Simulation summary

compound & space group & case & method & remark & result & experiment \\
\hline
B19 TiAu martensite & - & (100)-plane biaxial strain: -1% & PET-OMat-S (machine-learned potential) & - & lowest zone-centre optic mode frequency (negative when imaginary) 71.18 cm⁻¹ & - \\
GaAl$_2$N$_2$As & Cm, No. 8 & - & PET-MAD-S 1.6 (machine-learned potential) & - & lowest zone-centre optic mode frequency (negative when imaginary) 141.8 cm⁻¹ & - \\
8H-zinc monosulfide & - & at p = 3 GPa & DFT (r2SCAN) & - & lowest zone-centre optic mode frequency (negative when imaginary) 33.31 cm⁻¹; mean κ$_{lat}$ (T = 300 K) 30.62 W/m·K; 300 K lattice thermal conductivity (LTC) transverse to the c axis 32.19 W/m·K; κ$_L$ along the c axis at 300 K 27.49 W/m·K; Tr(κ$_L$)/3 at 300 K with zero isotopic mass variance 34.83 W/m·K & ZnS (phase not stated) at ambient pressure: thermal conductivity = 0.26 W/(cm K) (300 K), thermal conductivity = 27 W/(m K) (grade ZnS(m)); ZnS (wurtzite, P63mc) at ambient pressure: thermal conductivity = 27 W/(m K) (in the basal plane) \\
hcp hafnium metal & P6$_3$/mmc, No. 194 & (10-10)-plane biaxial strain: -0.5% & hybrid DFT (HSE06) & - & lowest zone-centre optic mode frequency (negative when imaginary) 66.20 cm⁻¹ & - \\
In$_3$AlAs$_2$Sb$_2$ & P3m1, No. 156 & under uniaxial strain of +1% in the [0001] direction & DFT (PBEsol) & - & lowest zone-centre optic mode frequency (negative when imaginary) 26.92 cm⁻¹ & - \\
Sn$_2$Ge$_3$S$_2$Te$_3$ & Cm, No. 8 & under uniaxial strain of +0.5% in the [100] direction & PET-MAD-S 1.6 (machine-learned potential) & - & lowest zone-centre optic mode frequency (negative when imaginary) 37.29 cm⁻¹ & - \\
chromium(III) phosphide & I4$_1$md, No. 109 & - & DFT (r2SCAN) & - & lowest zone-centre optic mode frequency (negative when imaginary) 181.5 cm⁻¹ & - \\
ZnZr$_3$ & Pmm2, No. 25 & - & DFT (PBEsol) & - & lowest zone-centre optic mode frequency (negative when imaginary) 20.92 cm⁻¹ & - \\
Mg$_4$ZnSe$_5$ & R3m, No. 160 & - & PET-OMat-S (machine-learned potential) & - & lowest zone-centre optic mode frequency (negative when imaginary) 31.55 cm⁻¹; mean κ$_{lat}$ (T = 300 K) 10.93 W/m·K; 300 K lattice thermal conductivity (LTC) transverse to the c axis 12.16 W/m·K; Tr(κ$_L$)/3 at 300 K with zero isotopic mass variance 11.52 W/m·K & - \\
TiNi$_2$ & Cmcm, No. 63 & under uniaxial strain of -1% in the [010] direction & MEAM (force field) & doubtful: it relaxed to a cell whose proportions differ from the given one's by over 8% & lowest zone-centre optic mode frequency (negative when imaginary) 129.6 cm⁻¹ & - \\
CdAl$_3$N & Pm-3m, No. 221 & in the CdSc$_3$N lattice & DFT (r2SCAN) & - & lowest zone-centre optic mode frequency (negative when imaginary) -255.6 cm⁻¹ & - \\
Cs$_2$SnClBr$_5$ & I4mm, No. 107 & in the Cs$_2$GeClBr$_5$ lattice & PET-OMAD-S+D3(BJ) (machine-learned potential) & - & lowest zone-centre optic mode frequency (negative when imaginary) 43.67 cm⁻¹ & - \\
CuAlF$_6$ & R-3, No. 148 & - & hybrid DFT (HSE06) & - & lowest zone-centre optic mode frequency (negative when imaginary) 132.8 cm⁻¹ & - \\
MgPt$_4$AgSb & P4/mmm, No. 123 & - & hybrid DFT (HSE06) & - & lowest zone-centre optic mode frequency (negative when imaginary) 69.36 cm⁻¹ & - \\
O & P42/mnm & - & rVV10 & doubtful: two programs disagree under rVV10 & lowest zone-centre optic mode frequency (negative when imaginary) 27.86 cm⁻¹ & - \\
HfPtPdAu & I-4m2, No. 119 & - & PET-OMAD-S (machine-learned potential) & - & lowest zone-centre optic mode frequency (negative when imaginary) 104.9 cm⁻¹ & - \\
YAu$_2$In & Fm-3m, No. 225 & in the ZrAu$_2$In lattice & DFT (r2SCAN) & - & lowest zone-centre optic mode frequency (negative when imaginary) 81.67 cm⁻¹; electron-phonon coupling parameter 0.612; electronic mean free path at T = 300 K 7.213 nm & - \\
AgAuCuSbSe$_4$ & P222, No. 16 & in the AgAuCuSbTe$_4$ lattice & DFT (r2SCAN) & - & lowest zone-centre optic mode frequency (negative when imaginary) -81.59 cm⁻¹ & - \\
Heusler TiCu$_2$Al & - & (001)-plane biaxial strain: +0.8% & DFT (PBEsol) & - & lowest zone-centre optic mode frequency (negative when imaginary) 141.0 cm⁻¹ & - \\
CsNbS2 & P-6m2 & - & DFT (PBEsol) & - & lowest zone-centre optic mode frequency (negative when imaginary) 73.85 cm⁻¹ & - \\
Ga$_3$NPSb & P3m1, No. 156 & at p = 6 GPa & DFT (r2SCAN) & - & lowest zone-centre optic mode frequency (negative when imaginary) 43.32 cm⁻¹ & - \\
GaAlBAs$_3$ & C222$_1$, No. 20 & - & DFT (PBEsol) & - & lowest zone-centre optic mode frequency (negative when imaginary) 81.22 cm⁻¹ & - \\
KLiMg3O4 & Cm & - & DFT (r2SCAN) & - & lowest zone-centre optic mode frequency (negative when imaginary) 114.2 cm⁻¹ & - \\
Al$_3$BN$_2$Sb$_2$ & P3m1, No. 156 & - & DFT (PBEsol) & - & lowest zone-centre optic mode frequency (negative when imaginary) 22.75 cm⁻¹ & - \\